Compound, Symmetry, System, Functional, Result
LaRu4Sb12, Im-3, -, "PBEsol, quasi-harmonic to first order", mean linear thermal expansion from 300 to 1000 K by PBEsol 9.3 10⁻⁶/K; mean linear thermal expansion at 300 K by PBEsol 8.9 10⁻⁶/K; mean Grüneisen parameter at 300 K by PBEsol 1.63; thermal pressure coefficient at 300 K by PBEsol 2.79 MPa/K
Cs2Nb3TcO12, R3m, -, "r2SCAN, of the electrons alone, at long wavelengths", refractive index 2.237; birefringence 0.022
Sc2OsAg, Fm-3m, -, PBEsol, phonon-limited resistivity at 300 K 8.9 μΩ cm
YTeBr, Pmmn, -, r2SCAN+D4, "lowest optical vibration at Γ 50 cm⁻¹; highest vibration at Γ, with the longitudinal shift 219 cm⁻¹"
RbYHg4, P6/mmm, -, r2SCAN, calculated band gap 0.00 eV
AlGeTe3, C2/m, -, HSE06, calculated least direct gap 1.86 eV
CaPd2Al2, I4/mmm, "wavelength: 633, thickness: 10", "PBEsol, from the optical spectrum", plasma energy of the free electrons 5.82 eV
SrLaNi4As2P2, P4/mmm, -, r2SCAN, energy of formation -0.89 eV/atom
MnIrGa, I-4m2, -, r2SCAN, largest atomic moment 3.75 μB; magnetisation 0.00 T; size of the spin polarisation at Fermi level 0.0 %; lead of parallel spins over the best other order -283 meV per magnetic atom
BiBr2Cl, C2/m, -, r2SCAN+D4, energy of formation -0.94 eV/atom
Lu3CSb, Pm-3m, -, r2SCAN, density 10.43 g/cm³; energy above competing phases 63 meV/atom; cohesive energy 5.36 eV/atom; states at Fermi level 0.50 per eV per atom
Ba2YAuPb2, P-4m2, -, PBE, energy of formation -0.59 eV/atom